Computed values

At the r²SCAN level, AuLaZn in Pnma shows a D_calc of 9.702 g/cc, an avg. NN distance r_NN of 2.847 angstrom, a unit cell dimension a of 7.415 angstrom, a unit cell dimension b of 4.626 angstrom, a c of 8.009 angstrom and an average distance from the La site to its 16 nearest neighbors of 3.450 angstrom.

According to r²SCAN, CdPd2Zn in Fm-3m has a D_calc of 10.45 g/cc, an avg. NN distance r_NN of 2.722 angstrom, a unit cell dimension a of 6.286 angstrom and an average distance from the Cd site to its 8 nearest neighbors of 2.722 angstrom.

At the GGA-PBEsol level, FePd₅V₂ in P4̄m2 (remark: doubtful) shows a D_calc of 10.45 g/cc, an avg. NN distance r_NN of 2.658 angstrom, a unit cell dimension a of 3.796 angstrom, a c of 7.606 angstrom and a mean distance between the Pd site and its first-shell neighbors of 2.770 angstrom.

At the HSE level, SnTe₄Y₂ in P1̄ (ordered P1̄ structure) shows a D_calc of 5.484 g/cc, an avg. NN distance r_NN of 3.024 angstrom, a unit cell dimension a of 8.302 angstrom, a unit cell dimension b of 8.437 angstrom and a c of 8.888 angstrom.

According to r²SCAN, Se₂Y₃ in R3̄m has a D_calc of 5.289 g/cc, an avg. NN distance r_NN of 2.881 angstrom, a unit cell dimension a of 3.945 angstrom, a c of 29.68 angstrom and an average distance from the Y site to its 6 nearest neighbors of 3.127 angstrom.

According to GGA-PBEsol, FeMn₂Pb in P4/mmm (remark: doubtful) has a D_calc of 10.62 g/cc, a unit cell dimension a of 3.973 angstrom, a c of 3.696 angstrom and an average distance from the Pb site to its 12 nearest neighbors of 2.745 angstrom.

According to r2SCAN+rVV10, Al3AsSeS2 in Cm has a D_calc of 3.424 g/cc, an avg. NN distance r_NN of 2.309 angstrom, a unit cell dimension a of 6.398 angstrom, a unit cell dimension b of 10.37 angstrom, a c of 5.362 angstrom and a cell angle beta (conventional cell) of 125.4 °.

According to GGA-PBEsol, FeAuBi4 in P2/m has a D_calc of 11.89 g/cc, an avg. NN distance r_NN of 2.673 angstrom, a unit cell dimension a of 6.051 angstrom, a unit cell dimension b of 3.622 angstrom, a c of 6.939 angstrom and a cell angle beta (conventional cell) of 90.32 °.

According to HSE, MgSr₂Te₃ in P3̄m1 (P3m1 chemical order, 17% hetero-pairs) has a D_calc of 4.819 g/cc, an avg. NN distance r_NN of 3.197 angstrom, a unit cell dimension a of 4.543 angstrom and a c of 22.46 angstrom.

At the r²SCAN level, CdLaSSb in R3̄m shows a D_calc of 5.812 g/cc, an avg. NN distance r_NN of 2.864 angstrom, a unit cell dimension a of 4.736 angstrom, a c of 35.75 angstrom and an average distance from the Cd site to its 4 nearest neighbors of 2.919 angstrom.

At the r²SCAN level, Ir₈Re in I4/mmm shows a D_calc of 22.35 g/cc, an avg. NN distance r_NN of 2.677 angstrom, a unit cell dimension a of 8.163 angstrom, a c of 3.845 angstrom and an average distance from the Re site to its 12 nearest neighbors of 2.691 angstrom.

According to GGA-PBEsol, Li2SnF6 in P-31m has a D_calc of 4.221 g/cc, an avg. NN distance r_NN of 1.997 angstrom, a unit cell dimension a of 4.954 angstrom, a c of 4.564 angstrom and an average distance from the Sn site to its 6 nearest neighbors of 1.994 angstrom. Experimentally, Li2SnF6 (P-31m) has a = 4.95, c = 4.56 Å (α, Li2ZrF6 type, low-temperature phase).

According to r²SCAN, BaRb₂S₄Zn₂ in P1̄ (P1̄ chemical order, 50% hetero-pairs) has a D_calc of 3.719 g/cc, an avg. NN distance r_NN of 2.594 angstrom, a unit cell dimension a of 7.870 angstrom, a unit cell dimension b of 8.104 angstrom and a c of 8.737 angstrom.

At the r2SCAN+D3(BJ) level, Pt₂S₆SeTeZr₂ in P1 shows a D_calc of 6.167 g/cc, an avg. NN distance r_NN of 2.451 angstrom, a unit cell dimension a of 6.603 angstrom, a unit cell dimension b of 7.111 angstrom, a c of 7.112 angstrom and a mean distance between the Zr site and its first-shell neighbors of 2.567 angstrom.

According to r²SCAN, CsNaZn3O4 in Cm has a D_calc of 5.386 g/cc, an avg. NN distance r_NN of 2.094 angstrom, a unit cell dimension a of 11.95 angstrom, a unit cell dimension b of 3.514 angstrom, a c of 8.369 angstrom and a cell angle beta (conventional cell) of 133.1 °.

At the r²SCAN level, AlNbO4 in Cmcm shows a D_calc of 4.335 g/cc, an avg. NN distance r_NN of 1.850 angstrom, a unit cell dimension a of 5.640 angstrom, a unit cell dimension b of 8.564 angstrom, a c of 5.833 angstrom and an average distance from the Nb site to its 4 nearest neighbors of 1.859 angstrom.

At the r2SCAN+rVV10 level, C₁₀H₈I₂N₂Ni in C2/c shows a D_calc of 2.796 g/cc, an avg. NN distance r_NN of 1.291 angstrom, a unit cell dimension a of 16.94 angstrom, a unit cell dimension b of 9.673 angstrom, a c of 7.227 angstrom and a cell angle beta (conventional cell) of 109.9 °.

At the HSE06+D3 level, O₃Te in Ama2 shows a D_calc of 4.495 g/cc, an avg. NN distance r_NN of 1.796 angstrom, a unit cell dimension a of 5.628 angstrom, a unit cell dimension b of 8.695 angstrom, a c of 5.303 angstrom and an average distance from the Te site to its 2 nearest neighbors of 1.760 angstrom. In the lab, O3Te (α) shows a density of 5.08 g/cm³.

At the r²SCAN level, AlF₆Li in Fm3̄m shows a D_calc of 2.407 g/cc, an avg. NN distance r_NN of 1.798 angstrom, a unit cell dimension a of 7.418 angstrom and an average distance from the Li site to its 6 nearest neighbors of 1.929 angstrom.

At the HSE06+D3 level, CO14 in R-3m shows a D_calc of 1.915 g/cc, an avg. NN distance r_NN of 1.355 angstrom, a unit cell dimension a of 8.631 angstrom and a mean distance between the O site and its first-shell neighbors of 1.385 angstrom.

At the r²SCAN level, HfIr in P4/mmm shows a D_calc of 17.90 g/cc, an avg. NN distance r_NN of 2.833 angstrom, a unit cell dimension a of 3.080 angstrom, a c of 3.625 angstrom and an average distance from the Hf site to its 12 nearest neighbors of 2.916 angstrom.

At the HSE level, Li₂NaO₆Rh₃ in R3̄ shows a D_calc of 6.021 g/cc, an avg. NN distance r_NN of 2.095 angstrom, a unit cell dimension a of 5.218 angstrom, a c of 15.49 angstrom and an average distance from the O site to its 6 nearest neighbors of 2.173 angstrom.

According to r2SCAN+rVV10, CoF₂H₄O₂ in C2/m has a D_calc of 3.081 g/cc, an avg. NN distance r_NN of 1.243 angstrom, a unit cell dimension a of 6.346 angstrom, a unit cell dimension b of 7.491 angstrom, a c of 3.068 angstrom and a cell angle beta (conventional cell) of 100.6 °.

According to r²SCAN, Ag₂InSc₃ in P4/mmm has a D_calc of 6.186 g/cc, an avg. NN distance r_NN of 2.973 angstrom, a unit cell dimension a of 3.449 angstrom, a c of 10.50 angstrom and an average distance from the Ag site to its 8 nearest neighbors of 2.962 angstrom.